Computed values

* bare monoclinic HfO2(-111), surface O atom (bonded to 3 Hf, and to Nb of the adsorbate; 0.4 Å below the adsorbate-free surface's top heavy atom) beside reacted NbCl5 (split into Cl4Nb (on Hf and O) and Cl (on Hf)), coverage 0.76 per nm²: HSE06 ΔSCF on r2SCAN+rVV10 geometries (remark: its lab check passed, but had no case like this; other products may be lower) O 1s binding energy (referenced to the vacuum level of the adsorbate-free surface, calibrated to one measured line) 535.95 eV, O 1s core-level shift with respect to the substrate line 0.46 eV
* bare monoclinic-phase ZrO$_{2}$ (-111) substrate, surface O atom (bonded to 2 Zr, and to O of the adsorbate; 0.1 Å above the adsorbate-free surface's top heavy atom) beside intact adsorbed O3, θ = 0.75 nm⁻²: PBEsol ΔSCF on r2SCAN+rVV10 geometries (remark: its lab check passed, but had no case like this; less sure, as electrons probably drifted into a level that the hole pulls down) O 1s binding energy (referenced to the vacuum level of the adsorbate-free surface, calibrated to one measured line) 537.30 eV, O 1s core-level shift with respect to the substrate line 1.96 eV
* amorphous HfO2 between TiN(001) electrodes, O atom (bonded to 3 Hf at 1.97 to 2.28 Å; 2.5 Å from the defect's centre; 4.2 Å into the amorphous HfO2 from the electrode's outer plane) at an O vacancy (2.2 Å into the amorphous HfO2 from the electrode's outer plane) in a stack: PBEsol ΔSCF on r2SCAN geometries (remark: atoms' shifts narrowly missed their lab check; one small model of the interface; the stack has a lower, rebuilt form; includes a wider rearrangement of the stack; atoms move off their sites; the oxide's binding energies are probably too high) O 1s BE (vs. E$_{F}$, calibrated to one measured line) 531.78 eV
* bare Cu(110), O atom (in CO; bonded to C) of the adsorbed product of the step CoCp(CO)2 → Co(C5H5)(CO)* + CO*, coverage 0.93 per nm²: r2SCAN ΔSCF on r2SCAN+rVV10 geometries (remark: its lab check passed, but had no case like this; the product may have lower forms) O 1s core-level binding energy relative to E$_{F}$ (calibrated against one experimental peak) 532.90 eV
* hydroxylated (0001) surface of α-Al$_{2}$O$_{3}$ with a bridging OH density of 15.3 nm⁻², surface O atom (bonded to H and 2 Al, and to In of the adsorbate; donating an H bond to O; level with the adsorbate-free surface's top heavy atom) beside intact adsorbed In(NMe2)3, θ = 0.73 nm⁻²: r2SCAN ΔSCF on r2SCAN+rVV10 geometries (remark: its lab check passed, but had no case like this) O 1s binding energy (referenced to the vacuum level of the adsorbate-free surface, calibrated to one measured line) 536.11 eV, O 1s core-level shift with respect to the substrate line 1.87 eV, O 1s CLS in the initial-state approximation, relative to the substrate peak 1.66 eV, core-hole screening contribution to the O 1s BE shift relative to the substrate signal 0.21 eV
* amorphous SiO$_{2}$ film with Ru(0001) top and bottom electrodes and 1.1 × 10¹⁴ cm⁻² of extra oxygen, added O atom (bonded to 4 Ru at 1.91 to 1.93 Å; 3.5 Å into the electrode from the electrode's outer plane) at interstitial O (3.5 Å into the electrode from the electrode's outer plane) in a stack: r2SCAN ΔSCF (remark: atoms' shifts narrowly missed their lab check; one small model of the interface) O 1s BE (vs. E$_{F}$, calibrated to one measured line) 531.67 eV
* clean β-Si$_{3}$N$_{4}$(0001) slab, O atom (bonded to C and Ti; one of 2 alike) of intact adsorbed Ti(OiPr)4, θ = 0.67 nm⁻²: r2SCAN ΔSCF on r2SCAN+rVV10 geometries (remark: its lab check passed, but had no case like this; the surface is metastable, as it has a lower form) O 1s binding energy (referenced to the vacuum level of the adsorbate-free surface, calibrated to one measured line) 537.07 eV
* (101) surface of α-cristobalite SiO$_{2}$ with a single-silanol density of 4.9 nm⁻², O atom (in C4H10GaO3; bonded to O and Ga; accepting an H bond from O) of the adsorbed product of the step O-GaEt2* + O3 → O-GaEt(OOOEt)* (earlier: GaEt3 binds at O-H and loses Et as C2H6), θ = 0.61 nm⁻²: r2SCAN ΔSCF on r2SCAN+rVV10 geometries (remark: its lab check passed, but had no case like this; the product may have lower forms) O 1s binding energy (referenced to the vacuum level of the adsorbate-free surface, calibrated to one measured line) 537.66 eV, O 1s core-level shift with respect to the substrate line -0.31 eV, O 1s CLS in the initial-state approximation, relative to the substrate peak 0.58 eV, core-hole screening contribution to the O 1s BE shift relative to the substrate signal -0.89 eV